DFT results

wurtzite GaN (space group P63mc), K on Ga's site, charge -2 by HSE06 -> distance from K to N (the 3 nearest N) 2.36 Å, stretching force constant between K and N (the 3 nearest N) 6.7 eV/Å², distance from K to N (the 4th nearest N) 2.40 Å, stretching force constant between K and N (the 4th nearest N) 6.1 eV/Å²